First-principles data

[DD-PBE0 on HSE06 geometries] α-Al2O3 (R-3c), La on Al's site next to interstitial Cu, charge +3, spin 1, about C1 symmetry, nucleus: Cu with 6 O at 1.87 to 1.93 Å and 1 Al at 2.27 Å, part of the defect and with the most spin (remark: transition-metal guests' couplings missed their lab check; much of the isotropic part may be the PAW potential's error; the orbital term is left out, and may be large): ⁶³Cu isotropic hyperfine constant = -320 MHz